Calculated properties

formula  symmetry  theory  result  experiment
AlIrTiW  F4̄3m  r2SCAN meta-GGA  mass density 12.43 g cm⁻³; average nearest-neighbour interatomic distance 2.694 angstrom; lattice constant a 6.222 angstrom; average nearest-neighbor distance at the 8-coordinate W site 2.694 angstrom  -
In3YSb2S6  Cm  HSE06 hybrid DFT  mass density 4.423 g cm⁻³; average nearest-neighbour interatomic distance 2.715 angstrom; lattice constant a 6.831 angstrom; b lattice parameter 11.84 angstrom; lattice constant c 8.388 angstrom; ∠(a, c) of the conventional cell 105.7 degrees  -
CaRhZn₅  P4/mmm  DFT (PBEsol)  mass density 6.301 g cm⁻³; average nearest-neighbour interatomic distance 2.645 angstrom; lattice constant a 4.284 angstrom; lattice constant c 6.748 angstrom; average distance from the Zn site to the atoms in its nearest-neighbour shell 2.902 angstrom  -
Sn3Pb2SeTe4  C2/m  r2SCAN meta-GGA  mass density 7.003 g cm⁻³; average nearest-neighbour interatomic distance 3.128 angstrom; lattice constant a 14.93 angstrom; b lattice parameter 4.504 angstrom; lattice constant c 11.02 angstrom; ∠(a, c) of the conventional cell 119.5 degrees  -
MoSi₄Ti₂Zr  Pm  r2SCAN meta-GGA  mass density 5.374 g cm⁻³; average nearest-neighbour interatomic distance 2.496 angstrom; lattice constant a 5.052 angstrom; b lattice parameter 3.695 angstrom; lattice constant c 6.544 angstrom; ∠(a, c) of the conventional cell 91.38 degrees  -
LaRh2GeP  I4mm  DFT (PBEsol)  mass density 8.687 g cm⁻³; average nearest-neighbour interatomic distance 2.552 angstrom; lattice constant a 4.073 angstrom; lattice constant c 10.33 angstrom; average nearest-neighbor distance at the 20-coordinate La site 3.371 angstrom  -
CaPtSn  P4/nmm  r2SCAN meta-GGA  mass density 8.007 g cm⁻³; average nearest-neighbour interatomic distance 2.856 angstrom; lattice constant a 4.631 angstrom; lattice constant c 6.844 angstrom; average nearest-neighbor distance at the 4-coordinate Pt site 2.731 angstrom  -
hcp Li  P6₃/mmc  DFT (PBEsol)  mass density 0.574 g cm⁻³; average nearest-neighbor distance at the 12-coordinate Li site 3.052 angstrom  density 0.544 g/cm³ (hcp, 78 K, X-ray diffraction)
LaAsS2  Cm  DFT (PBEsol)  mass density 3.960 g cm⁻³; average nearest-neighbour interatomic distance 2.536 angstrom; lattice constant a 15.48 angstrom; b lattice parameter 4.139 angstrom; lattice constant c 7.472 angstrom; ∠(a, c) of the conventional cell 103.2 degrees  -
BaSr2SnO  P4/mmm  r2SCAN meta-GGA  mass density 5.087 g cm⁻³; average nearest-neighbour interatomic distance 2.841 angstrom; lattice constant a 5.224 angstrom; lattice constant c 5.350 angstrom; average nearest-neighbor distance at the 6-coordinate O site 2.633 angstrom  -
Cd₅PbSSe₅  R3  r2SCAN meta-GGA  mass density 5.563 g cm⁻³; average nearest-neighbour interatomic distance 2.644 angstrom; lattice constant a 7.645 angstrom; lattice constant c 21.17 angstrom; average nearest-neighbor distance at the 4-coordinate Pb site 2.920 angstrom  -
Mg₃Se₅Zn₂  I4̄m2  r2SCAN meta-GGA  mass density 4.002 g cm⁻³; average nearest-neighbour interatomic distance 2.510 angstrom; lattice constant a 4.117 angstrom; lattice constant c 29.30 angstrom; average nearest-neighbor distance at the 4-coordinate Se site 2.527 angstrom  -